First-principles data

Ga<sub>2</sub>O<sub>3</sub> in the amorphous phase, Ga atom (bonded to 4 O at 1.85 to 1.90 Å), undefected host, quenched structure no. 5
functional: HSE06 on r²SCAN geometries
remark: such values missed their lab check; a learned potential made the glass
⁷¹Ga C_Q: -13.8 MHz

non-crystalline In-Ga oxide of metal composition In:Ga = 1:5, Ga atom (with a share of the trapped electrons; neighbours O at 1.90, 1.95 and 2.04 Å; nearest metal In at 2.66 Å; 2.61 Å from the defect) at interstitial H (charge -1; as a hydroxyl; nearest metals Ga at 2.4 Å, Ga at 2.6 Å, Ga at 2.7 Å, Ga at 2.7 Å and Ga at 2.8 Å)
functional: r2SCAN
remark: such values missed their lab check; a learned potential made the glass; metals trap two of the electrons, and in HSE06 such forms are almost never as stable as charge +1
⁷¹Ga C_Q: -35.5 MHz
η (EFG): 0.35

amorphous Ga-Zn oxide (Ga:Zn = 2:1), Ga atom (neighbours O at 1.78, 1.87, 1.87 and 1.94 Å; nearest metal Zn at 2.83 Å; 1.91 Å from the defect) at an O vacancy (charge +2; the missing O was bonded to 3 Ga; nearest metals Ga at 1.7 Å, Ga at 1.9 Å, Ga at 2.5 Å, Ga at 3.3 Å and Zn at 3.3 Å)
functional: HSE06 on r²SCAN geometries
remark: such values missed their lab check; a learned potential made the glass; includes a lasting rearrangement of the glass
⁷¹Ga C_Q: 13.9 MHz
η (EFG): 0.72

amorphous Ga-Zn oxide (Ga:Zn = 5:1), Ga atom (bonded to 4 O at 1.85 to 1.90 Å), defect-free, quenched sample 3
functional: r2SCAN
remark: such values missed their lab check; a learned potential made the glass
⁷¹Ga C_Q: 19.5 MHz
η (EFG): 0.89